According to PBEsol, HfZnAl2 (P4/mmm) has a bulk resistivity at room temperature of 6.4 μΩ cm.